scandium aluminate in R3c; SevenNet-l3i5+D3(BJ) (machine-learned potential); bulk modulus K 194 GPa [measured: ScAlO3 (orthorhombic perovskite, Pnma): bulk modulus 218 GPa (298 K)]
TiAu4 in I4/m, (110) surface, 13.6 Å film; DFT (r2SCAN); electronic density of states near the Fermi level (within about 0.2 eV) 0.465 states/eV per atom
TiGe2O6(0 0 1) in C2, 17.3 Å film; revPBE; conduction band minimum below the vacuum level 4.5 eV
Sr2NbTiO6 in P4/mmm, neutral oxygen vacancy (next to 2 Ti), 30-atom cell, from the pure elements; DFT-PBEsol; defect formation enthalpy ΔHf 6.1 eV
Mg2Sn3O8(1 0 0) in C2/m, 4.9 Å film; DFT-PBEsol; conduction band minimum below the vacuum level 3.2 eV
rock-salt rubidium fluoride(0 0 1), 14.0 Å film; DFT-PBEsol; nearest-neighbor distance averaged over all atoms 2.774 Å; film thickness (nucleus to nucleus) 11.21 Å; shortest interatomic distance 2.754 Å
Mg6S3Te2Se(10-10) in P31m, 6.4 Å film; DFT (LDA); ionisation energy 6.1 eV
B2 MgLu in Pm-3m, neutral Lu vacancy, 32-atom cell, Mg-rich; DFT (LDA); defect formation enthalpy ΔHf 1.5 eV
rock-salt tantalum carbide(1 1 0), 11.0 Å film; DFT-PBEsol; electronic density of states near the Fermi level (within about 0.2 eV) 0.366 states/eV per atom
Be12Pt in I4/mmm, neutral C interstitial, 52-atom cell, Pt-rich; MACE-MPA-0 (machine-learned potential); defect formation enthalpy ΔHf 2.9 eV
TaNbTc2 in Fm-3m; DFT-PBEsol (remark: doubtful: it includes the strain energy of another functional's geometry); formation energy from the elements -0.4 eV atom⁻¹
Ti3Co4Al5 in Pm, neutral Al vacancy (site 2 of 5), 24-atom cell, from the pure elements; DFT-PBEsol; defect formation enthalpy ΔHf 2.0 eV